A neutral H interstitial in cubic RuSn [No. 221] (32-atom cell) was studied in MS-PBEl (remark: doubtful: the moment doesn't fit the electron count, so bands are partly filled on this k-mesh), where its total magnetization of the cell equals 1.466 μB and its highest spin magnetic moment among all atomic sites equals 0.233 μB. Within r2SCAN, Al substituting for Ni in hexagonal NiCl2 [No. 186] (1 in 18) is found to have a total magnetization of the cell of 33 μB and a highest spin magnetic moment among all atomic sites of 1.591 μB.